gas-phase reaction TiMe(OMe)3 → Ti(OMe)3 + Me by CCSD(T)//PBE0-D3(BJ) => BDE at 298 K 242.9 kJ/mol
gas-phase reaction Ru(EtCp)Et(CO)2 → Ru(EtCp)(CO)2 + Et by ωB97M(2)//PBE0-D3(BJ) (remark: not checked against measurements) => BDE at 298 K 235.7 kJ/mol